formula & case & method & remark & barrier to diffuse 10 Å from its lowest-energy site [eV] \\
\hline
interstitial Cu in amorphous Y$_{2}$Si$_{2}$O$_{7}$ & charge +1, mean over cells & DD-PBE0 on r2SCAN geometries & not checked against measurements; a learned potential made the glass & 1.56 \\
single Mo impurity in OSG (SiCOH) with a CH3/Si ratio of 1 & charge 0, mean over cells & r²SCAN & not checked against measurements; the glass is a bond-switching model; charge or spin leaves the guest in some cells; an electronic state is unsure; a lower path may be missing & 2.86 \\
additional Pb atom in porous low-k organosilicate (SiCOH) containing two CH3 groups for every three Si & charge +1, mean over cells & r²SCAN & not checked against measurements; the glass is a bond-switching model; a saddle is unconfirmed & 0.76 \\
interstitial Ni in amorphous Si$_{3}$N$_{4}$ & charge +1, mean over cells & r²SCAN & not checked against measurements; a learned potential made the glass; the guest binds to a flaw of the glass in some cells; a lower path may be missing & 2.43 \\